DFT results

r2SCAN with semicore states run on a-InGaZnO4 (low density, 4.75 g/cc), O atom (bonded to 2 In and 1 Zn at 1.94 to 2.10 Å), quenched, defect-free, sample ID 7 (remark: such values missed their lab check; a learned potential made the glass) finished: nuclear quadrupole coupling constant C_Q of ¹⁷O = 4.23 MHz